| Crystal | Space group | System | Method | Result |
|---|---|---|---|---|
| CrNi14Ga | P4/mmm | - | DFT-r2SCAN | volume 11 Å³/atom |
| CaNi4Zn | Cmmm | - | r2SCAN+rVV10 | bulk modulus 132 GPa |
| Hf3O3N2 | Cmcm | - | TASK | calculated excess of the least direct gap over the band gap in TASK 0.14 eV |
| HfTiN2(10-14) surface | R-3m | slab: large | RPBE | adsorption energy of O by RPBE -0.85 eV |
| In4Se3S2 | C2/m | point defect V_In (q = 0), indium chemical potential at its upper limit | r2SCAN+rVV10 | formation energy 0.7 eV |
| calcium stannate (CaSnO3) | Pnma | - | DFT-HSE06 | least vertical distance from the electrons' band to the next, near its edge, in HSE06, up to 5 eV 2.61 eV |
| Fe2Ni | Cmcm | - | DFT-r2SCAN | largest atomic moment 3.05 μB; magnetisation 2.20 T; size of the spin polarisation at Fermi level 34 %; lead of parallel spins over the best other order 97 meV per magnetic atom |
| layered perovskite distrontium ruthenate | I4/mmm | - | DFT-PBEsol | formation energy -2.2 eV/atom |
| HfMnPt6 | Fm-3m | - | DFT-r2SCAN | magnetic moment 0.0 μB/atom |
| Ni5Be3 | Cmmm | - | DFT-r2SCAN | volume 9 Å³/atom |
| YMoO3 | R-3 | point defect V_Mo (q = 0) | r2SCAN+U | change of the net moment by a vacancy 0.00 μB |
| lanthanum zirconate (La2Zr2O7) | Fd-3m | - | G₀W₀@r2SCAN | calculated band gap by G0W0 6.01 eV |
| HfNbGe | I4/mmm | - | DFT-PBEsol | bulk modulus 161 GPa |
| La32N31Se | Pm-3m | - | DFT-r2SCAN | volume 19 Å³/atom |
| Bi6O8S | C2/m | - | DFT-HSE06 | formation energy -1.0 eV/atom |
| Sr5Nb4O15(0001) surface | P-3c1 | - | DFT-r2SCAN | surface energy 0.8 J/m2 |